First-principles data

According to r2SCAN, monoclinic Ag2Ni2W [C2/m] has a density of 12.10 g/cm³, a mean NN distance of 2.516 angstrom, a lattice parameter along the a axis of 8.718 angstrom, a unit-cell edge length b of 3.320 angstrom, a c-axis length of 6.510 angstrom and a conventional unit-cell parameter β of 131.2 degrees. According to r2SCAN, tetragonal ordered Ba2.5Sr0.5LaSn4 [I4/mmm] has a density of 5.784 g/cm³, a mean NN distance of 3.279 angstrom, a lattice parameter along the a axis of 6.210 angstrom, a c-axis length of 29.80 angstrom and an average distance from the Sn site to its first coordination shell of 3.746 angstrom.